Calculated properties

formula & space group & case & functional & remark & result \\
\hline
Mg$_{2}$VO$_{3}$ & P$\bar{3}$m1, no. 164 & temperature: 300, mass of: V, mass: 24.3 & Boltzmann equation in the hybrid HSE06, with V's mass set to 24.3 & without scattering by spins & HSE06 Boltzmann-transport mean phonon thermal conductivity at 300 K with mass substitution on one element 39.64 W/(m·K); largest principal value of the HSE06 BTE lattice thermal conductivity tensor at 300 K after mass substitution on one element 40.82 W/(m·K); phonon thermal conductivity κ$_{ph}$ in the lowest-κ direction at 300 K, from the Boltzmann equation with the HSE06 hybrid functional and a modified mass for one element 39.05 W/(m·K); κ$_{L}$,max/κ$_{L}$,min at 300 K (HSE06 phonon BTE, mass of one element altered) 1.05; HSE06-BTE mean phonon thermal conductivity κ$_{ph}$ at 300 K with no isotope disorder and the mass of one element substituted 44.23 W/(m·K); κ$_{lat}$(300 K) along the a axis from the BTE with HSE06 force constants and mass substitution on one element 39.05 W/(m·K) \\
ZnCoFe$_{4}$O$_{8}$ & F$\bar{4}$3m, no. 216 & temperature: 300, mass of: Fe, mass: 30.0 & Boltzmann equation in the hybrid HSE06, with Fe's mass set to 30 & without scattering by spins & HSE06 Boltzmann-transport mean phonon thermal conductivity at 300 K with mass substitution on one element 20.51 W/(m·K); largest principal value of the HSE06 BTE lattice thermal conductivity tensor at 300 K after mass substitution on one element 20.51 W/(m·K); phonon thermal conductivity κ$_{ph}$ in the lowest-κ direction at 300 K, from the Boltzmann equation with the HSE06 hybrid functional and a modified mass for one element 20.51 W/(m·K); κ$_{L}$,max/κ$_{L}$,min at 300 K (HSE06 phonon BTE, mass of one element altered) 1.00; HSE06-BTE mean phonon thermal conductivity κ$_{ph}$ at 300 K with no isotope disorder and the mass of one element substituted 20.76 W/(m·K); κ$_{lat}$(300 K) along the a axis from the BTE with HSE06 force constants and mass substitution on one element 20.51 W/(m·K) \\
BiGaTeO$_{6}$ & P312, no. 149 & temperature: 300, mass of: Bi, mass: 40.0 & Boltzmann equation in the hybrid HSE06, with Bi's mass set to 40 & - & HSE06 Boltzmann-transport mean phonon thermal conductivity at 300 K with mass substitution on one element 6.69 W/(m·K); largest principal value of the HSE06 BTE lattice thermal conductivity tensor at 300 K after mass substitution on one element 7.27 W/(m·K); phonon thermal conductivity κ$_{ph}$ in the lowest-κ direction at 300 K, from the Boltzmann equation with the HSE06 hybrid functional and a modified mass for one element 5.53 W/(m·K); κ$_{L}$,max/κ$_{L}$,min at 300 K (HSE06 phonon BTE, mass of one element altered) 1.31; HSE06-BTE mean phonon thermal conductivity κ$_{ph}$ at 300 K with no isotope disorder and the mass of one element substituted 6.73 W/(m·K); mean relative phonon linewidth at 300 K (BTE, HSE06, one element's mass changed) 1.86 % \\
CuMgInTe$_{3}$ & Cm, no. 8 & temperature: 300, mass of: Te, mass: 300.0 & Boltzmann equation in the hybrid HSE06, with Te's mass set to 300 & - & HSE06 Boltzmann-transport mean phonon thermal conductivity at 300 K with mass substitution on one element 6.64 W/(m·K); largest principal value of the HSE06 BTE lattice thermal conductivity tensor at 300 K after mass substitution on one element 7.65 W/(m·K); phonon thermal conductivity κ$_{ph}$ in the lowest-κ direction at 300 K, from the Boltzmann equation with the HSE06 hybrid functional and a modified mass for one element 5.90 W/(m·K); κ$_{L}$,max/κ$_{L}$,min at 300 K (HSE06 phonon BTE, mass of one element altered) 1.30; HSE06-BTE mean phonon thermal conductivity κ$_{ph}$ at 300 K with no isotope disorder and the mass of one element substituted 6.80 W/(m·K); mean relative phonon linewidth at 300 K (BTE, HSE06, one element's mass changed) 2.91 % \\